Computed values

Ti4PdPt3Sn4 (P-43m), on the lattice of Ti4PdPt3Ge4 / DFT-PBEsol / lowest optical-branch frequency at the BZ center (negative for an imaginary mode) 95.49 cm-1 / extraordinary minus ordinary refractive index 0.000
Ba2HfTiO6 (Fm-3m) / DFT-PBEsol / lowest optical-branch frequency at the BZ center (negative for an imaginary mode) 122.6 cm-1 / mean electronic dielectric constant ε∞ 5.566 / static refractive index n(0) averaged over directions 2.359 / extraordinary minus ordinary refractive index 0.000
Na2NiO2 (I4/mmm) / AM05 / lowest optical-branch frequency at the BZ center (negative for an imaginary mode) 124.0 cm-1
NbS2 (P-3m1) / PBE+D3(BJ) / lowest optical-branch frequency at the BZ center (negative for an imaginary mode) 232.7 cm-1
Ca2MgNiO6 (P4/mmm) / PET-OMat-S (machine-learned potential) / lowest optical-branch frequency at the BZ center (negative for an imaginary mode) -95.93 cm-1
InAlPAs (P3m1), -2.4% biaxial strain in the (0001) plane, other dimensions held / revPBE+D3(BJ) / lowest optical-branch frequency at the BZ center (negative for an imaginary mode) 54.70 cm-1
Sn2Te2SeS (Pm) / PET-MAD-S 1.6 (machine-learned potential) / lowest optical-branch frequency at the BZ center (negative for an imaginary mode) 59.03 cm-1
InGa2As2Sb (P3m1) / PBE+D3(BJ) / lowest optical-branch frequency at the BZ center (negative for an imaginary mode) 31.21 cm-1